Within derived from a search for surface states (r2SCAN+rVV10), In3PS3 [#31] (remark: may differ on a face or cut of like energy) is found to have a surface band gap as a percentage of the bulk gap at the semi-local level of 100 %. Within derived from a search for surface states (r2SCAN), MgGa2Te4 [#82] is found to have a surface band gap as a percentage of the bulk gap at the semi-local level of 68 %. Within derived from a search for surface states (r2SCAN), ZnBe2N2 [#164] is found to have a surface band gap as a percentage of the bulk gap at the semi-local level of 73 %. Within derived from a search for surface states (r2SCAN), Be4TeS3 [#26] (remark: may differ on a face or cut of like energy) is found to have a surface band gap as a percentage of the bulk gap at the semi-local level of 93 %.